At the r2SCAN+rVV10 level, yttrium-doped wurtzite Al₀.₆₇Sc₀.₃₃N (16.7% of cation sites) ((0001) growth plane, +1% biaxial strain, disorder represented by a single quasi-random Al₂₄Sc₁₆Y₈N₄₈ supercell) (remark: not checked against measurements) shows an a lattice parameter of 3.438 Å and a lattice constant c of 4.928 Å.
According to harmonic transition-state theory on r2SCAN+rVV10//rev-vdW-DF2, splitting of chemisorbed SiHCl into adsorbed SiCl and a hydrogen adatom on Si-terminated MoSi₂(112) with the tetragonal structure (remark: the same calculation in rev-vdW-DF2 missed its lab check on barriers; the surface itself rearranges; the barrier may be too low, as DFT didn't follow the whole path) has a log10 of the site-normalized backward rate constant in s⁻¹ at unit coverages, 300 °C of 5.5.
At the r2SCAN-D4//ωB97X-D3(BJ) level, the removal of CO from gaseous Co(CO)(NO)(OH₂) to leave Co(NO)(OH₂) (remark: not checked against measurements) shows a 0 K bond dissociation energy of 2.03 eV.
According to ωB97M-V//ωB97X-D3(BJ), the gas-phase dissociation SnMe(SiH3)⁺ (rearranged) → Sn(SiH3)⁺ + CH3 (remark: not checked against measurements) has a ΔE of dissociation at 0 K of 2.36 eV.